Calculated properties

HSE06 ΔSCF on r2SCAN geometries gives a Zn atom (neighbours O at 1.96, 1.97, 1.97 and 2.38 Å; nearest metal In at 3.04 Å; 2.77 Å from the defect) at an O vacancy (charge +2; the missing O was bonded to 1 Ga and 2 Zn; nearest metals Zn at 2.2 Å, Ga at 2.5 Å, Zn at 2.8 Å, Ga at 3.1 Å and Ga at 3.5 Å) in non-crystalline InGaZnO4 (remark: not checked against measurements; a learned potential made the glass; without the cell's charged background, about 0.2 eV higher per unit of positive charge) a core-level Zn 2p binding-energy shift (relative to its element's mean in the defect-free film) of 0.61 eV.